Within PBEsol ΔSCF on r²SCAN+rVV10 geometries, a C atom (in C4H8O; bonded to H, O and C, and to O of the surface) of reacted butanal (inserted into a surface Si-O bond) on amorphous SiO2 with a surface fluorine density of 4.1 nm⁻² (θ = 0.69 nm⁻²) (remark: its lab check passed, but had no case like this; one small patch, and a learned potential made the glass; the surface is metastable, as it has a lower form; other products may be lower) is found to have a C 1s BE (vs. E_vac of the adsorbate-free surface, one-point calibration to experiment) of 294.10 eV.